| Crystal | Symmetry | Case | Method | E_vac − E_VBM [eV] |
|---|---|---|---|---|
| rhombohedral InAlN2 | R-3m | (11-20) surface, film 9.2 angstroms in thickness | r2SCAN+D4 | 4.6 |